Calculated properties

According to PBE0-D3(BJ), the gas-phase reaction Hf(OtBu)4 + HF → HfF(OtBu)3 + tBuOH (remark: not checked against measurements) has a ΔH(298 K) of reaction of -42.2 kJ mol⁻¹ and a ΔrS(298 K, 1 bar) of 0 J/(mol K). According to rev-vdW-DF2//PBE0-D3(BJ), the gas-phase reaction RuF3 → RuF2 + F (remark: not checked against measurements; spin-orbit coupling is treated only roughly) has an enthalpy change for the reaction at 298 K of 380.2 kJ mol⁻¹. According to r2SCAN-D4//ωB97X-D3(BJ) (ωB97X-V for some structures), the gas-phase silylation Ru(Me-amd)2(CO)2 + Si2H6 → Ru(Me-amd)(SiH3)(CO)2 + SiH3N(C(CH3)(NCH3))(CH3) (Me-amd: N,N'-dimethylacetamidinate) (remark: not checked against measurements) has a molar reaction enthalpy Δ$_{r}$H at T = 298 K of -38.6 kJ mol⁻¹. At the r2SCAN-D4//ωB97X-D3(BJ) level, the protonolysis reaction SiCl$_{4}$(g) + CH$_{3}$CH(CH$_{3}$)OH(g) → SiCl$_{3}$OCH(CH$_{3}$)$_{2}$(g) + HCl(g) shows a molar reaction enthalpy Δ$_{r}$H at T = 298 K of -32.7 kJ mol⁻¹. According to PBE0-D3(BJ)//ωB97X-D3(BJ), the gas-phase reaction SiCl(CH3)3 + B(OH)(OSiH3)2 → Si(CH3)3(OB(OSiH3)2) + HCl (second reactant: a molecular model of boron's hydroxyl; surface modeled: silica) (remark: not checked against measurements) has a molar reaction enthalpy Δ$_{r}$H at T = 298 K of 1.4 kJ mol⁻¹. At the r2SCAN-D4//PBE0-D3(BJ) level, the gas-phase reaction CH3NHCCH → CHCNH + CH3 shows an enthalpy change for the reaction at 298 K of 233.9 kJ mol⁻¹. At the CCSD(T)//PBE0-D3(BJ) level, the gas-phase reaction AlH2(dmap) → AlH2 + dmap (dmap: 1-dimethylamino-2-propoxide) (remark: not checked against measurements) shows an enthalpy change for the reaction at 298 K of 592.7 kJ mol⁻¹. According to CCSD(T)//ωB97X-D3(BJ), MoCl$_{5}$ + SiCl$_{2}$ → Mo(SiCl$_{3}$)Cl$_{4}$ (insertion, gas phase) (remark: the same calculation in ωB97M-V missed its lab check on transition metals' reaction enthalpies) has a molar reaction enthalpy Δ$_{r}$H at T = 298 K of -187.3 kJ mol⁻¹. At the ωB97M(2)//PBE0-D3(BJ) level, the gas-phase reaction Al(CH3)2Br → Al(CH3)2 + Br (remark: not checked against measurements) shows an enthalpy change for the reaction at 298 K of 446.9 kJ mol⁻¹. At the ωB97M(2)//PBE0-D3(BJ) level, the gas-phase reaction SiH3OCH3 → SiHOCH3 + H2 (remark: not checked against measurements) shows an enthalpy change for the reaction at 298 K of 178.2 kJ mol⁻¹. At the PBE0-D3(BJ)//ωB97X-D3(BJ) level, AlF$_{3}$ + Al(C$_{2}$H$_{5}$)$_{3}$ → Al(C$_{2}$H$_{5}$)F$_{2}$ + Al(C$_{2}$H$_{5}$)$_{2}$F (gas-phase ligand exchange) (remark: not checked against measurements) shows a molar reaction enthalpy Δ$_{r}$H at T = 298 K of -37.7 kJ mol⁻¹. According to PBE0-D3(BJ), the gas-phase reaction CH3CHCCCH2 → CH2CHCCCH2 + H has an enthalpy change for the reaction at 298 K of 312.8 kJ mol⁻¹ and an entropy change of the reaction at 298 K and 1 bar of 115 J/(mol K). According to rev-vdW-DF2//PBE0-D3(BJ), the gas-phase reaction AlCpI2 → AlCp + I2 (remark: not checked against measurements) has an enthalpy change for the reaction at 298 K of 266.3 kJ mol⁻¹. At the ωB97M-V//PBE0-D3(BJ) in PySCF level, the gas-phase reaction AlEt2Cl + HF → AlEtFCl + C2H6 shows a ΔH(298 K) of reaction of -188.5 kJ mol⁻¹. At the r2SCAN-D4//ωB97X-D3(BJ) level, the protonolysis reaction ScCl$_{3}$(g) + CH$_{3}$OH(g) → Sc(CH$_{3}$O)Cl$_{2}$(g) + HCl(g) (remark: the same calculation in ωB97M-V missed its lab check on transition metals' reaction enthalpies) shows a molar reaction enthalpy Δ$_{r}$H at T = 298 K of 10.8 kJ mol⁻¹. At the r2SCAN-D4//ωB97X-D3(BJ) level, the gas-phase protolysis Ni(tmeda)Cl2 + N2H4 → Ni(NH2NH)(tmeda)Cl + HCl (tmeda: tetramethylethylenediamine) (remark: the same calculation in ωB97M-V missed its lab check on transition metals' reaction enthalpies; a ground state's spin is unsure) shows a molar reaction enthalpy Δ$_{r}$H at T = 298 K of 127.3 kJ mol⁻¹.